- ordered Hf$_{0.5}$Ti$_{0.5}$O$_{2}$ (I4$_{1}$/a), Al substitutional on Ti (Al$_{\mathrm{Ti}}$), growth conditions giving the lowest defect formation energy: r2SCAN with HSE06 band edges E$_{form}$ (E$_{F}$ at midgap) -0.17 eV
- Ca$_{2}$Ge$_{7}$O$_{16}$ (P-4b2), native O interstitial (O$_{\mathrm{i}}$), growth conditions giving the lowest defect formation energy: r2SCAN with HSE06 band edges E$_{form}$ (E$_{F}$ at midgap) 2.87 eV
- SrAg$_{2}$SiS$_{4}$ (I222), S vacancy (V$_{\mathrm{S}}$), growth conditions giving the lowest defect formation energy: r2SCAN with HSE06 band edges (remark: further charges may be stable) E$_{form}$ (E$_{F}$ at midgap) 1.62 eV
- CdI2-type HfS$_{2}$, Ta substitutional on Hf (Ta$_{\mathrm{Hf}}$), growth conditions giving the lowest defect formation energy: r2SCAN+rVV10 with HSE06 band edges E$_{form}$ (E$_{F}$ at midgap) 0.20 eV
- BaMg$_{2}$Bi$_{2}$ (P-3m1), O substitutional on Bi (O$_{\mathrm{Bi}}$), growth conditions giving the lowest defect formation energy: r2SCAN+rVV10 with HSE06 band edges E$_{form}$ (E$_{F}$ at midgap) 2.81 eV
- SrSiN$_{2}$ (P2$_{1}$/c), S substitutional on N (S$_{\mathrm{N}}$), 4e site at (0.29, 0.09, 0.92), most favorable growth conditions for the defect: r2SCAN with HSE06 band edges (remark: further charges may be stable) E$_{form}$ (E$_{F}$ at midgap) 3.21 eV
- stannite Cu$_{2}$BeSnS$_{4}$, S vacancy (V$_{\mathrm{S}}$), growth conditions giving the lowest defect formation energy: r2SCAN with HSE06 band edges E$_{form}$ (E$_{F}$ at midgap) 1.10 eV
- GaAlTe$_{3}$ (Cc), native Te interstitial (Te$_{\mathrm{i}}$), growth conditions giving the lowest defect formation energy: r2SCAN+rVV10 with HSE06 band edges E$_{form}$ (E$_{F}$ at midgap) 1.69 eV
- Zn2Si2AsP3 (C2), O on P's site, site 4c at 0.25 0.76 0.27, in the growth that favours it most: r2SCAN with HSE06 band edges E$_{form}$ (E$_{F}$ at midgap) 2.02 eV
- MnAlSi (I4mm), Mn vacancy (V$_{\mathrm{Mn}}$), growth conditions giving the lowest defect formation energy: r2SCAN with HSE06 band edges (remark: further charges may be stable) E$_{form}$ (E$_{F}$ at midgap) 1.76 eV
- ordered In$_{0.5}$Al$_{0.5}$Sb (R3m), Sn substitutional on In (Sn$_{\mathrm{In}}$), growth conditions giving the lowest defect formation energy: r2SCAN+rVV10 with HSE06 band edges (remark: further charges may be stable) E$_{form}$ (E$_{F}$ at midgap) 0.35 eV
- Cu2MgSiSe2S2 (Fmm2), S vacancy, in the growth that favours it most: r2SCAN with HSE06 band edges E$_{form}$ (E$_{F}$ at midgap) 2.29 eV
- Ba$_{2}$SrO$_{3}$ (Immm), Li substitutional on Sr (Li$_{\mathrm{Sr}}$), growth conditions giving the lowest defect formation energy: r2SCAN with HSE06 band edges E$_{form}$ (E$_{F}$ at midgap) 0.47 eV
- chalcopyrite CuBS$_{2}$, B vacancy (V$_{\mathrm{B}}$), growth conditions giving the lowest defect formation energy: r2SCAN with HSE06 band edges E$_{form}$ (E$_{F}$ at midgap) 1.38 eV
- β-AgVO$_{3}$ (Cm), Ag vacancy (Vac$_{\mathrm{Ag}}$), 2a site (0.3, 0, 0.91), in equilibrium with the host's decomposition products: r2SCAN with HSE06 band edges (remark: further charges may be stable) E$_{form}$ (E$_{F}$ at midgap) 0.65 eV
- CaSc$_{2}$S$_{4}$ (Pnma), native Sc interstitial (Sc$_{\mathrm{i}}$), growth conditions giving the lowest defect formation energy: r2SCAN with HSE06 band edges (remark: further charges may be stable) E$_{form}$ (E$_{F}$ at midgap) 1.69 eV
- NaBa$_{4}$Sb$_{3}$O$_{12}$ (Im-3m), H at an interstitial site (H$_{\mathrm{i}}$), growth conditions giving the lowest defect formation energy: r2SCAN with HSE06 band edges E$_{form}$ (E$_{F}$ at midgap) 0.03 eV
- AgCd$_{2}$AlS$_{4}$ (I-42m), F substitutional on S (F$_{\mathrm{S}}$), growth conditions giving the lowest defect formation energy: r2SCAN with HSE06 band edges (remark: further charges may be stable) E$_{form}$ (E$_{F}$ at midgap) 1.44 eV
- NaPrTe$_{2}$ (Fd-3m), native Te interstitial (Te$_{\mathrm{i}}$), growth conditions giving the lowest defect formation energy: r2SCAN+rVV10 with HSE06 band edges E$_{form}$ (E$_{F}$ at midgap) 2.02 eV
- Cu3SbS4 (Pmn21), Cu vacancy, site 4b at 0.25 0.33 0.5, in the growth that favours it most: r2SCAN with HSE06 band edges (remark: further charges may be stable) E$_{form}$ (E$_{F}$ at midgap) 0.31 eV
- Ga8SbAs7 (F-43m), Si on Ga's site, site 16e at 0.13 0.13 0.13, in the growth that favours it most: r2SCAN with HSE06 band edges E$_{form}$ (E$_{F}$ at midgap) 0.36 eV
- La$_{2}$Zn$_{2}$O$_{5}$ (Pnma), native O interstitial (O$_{\mathrm{i}}$), growth conditions giving the lowest defect formation energy: r2SCAN with HSE06 band edges (remark: further charges may be stable) E$_{form}$ (E$_{F}$ at midgap) -0.98 eV
- Cu2GaAlO4 (P-3m1), Cu vacancy, in the growth that favours it most: r2SCAN with HSE06 band edges E$_{form}$ (E$_{F}$ at midgap) 0.55 eV
- Ca$_{4}$GeP$_{4}$ (P4$_{2}$/nmc), Li substitutional on Ca (Li$_{\mathrm{Ca}}$), growth conditions giving the lowest defect formation energy: r2SCAN with HSE06 band edges (remark: further charges may be stable) E$_{form}$ (E$_{F}$ at midgap) 1.51 eV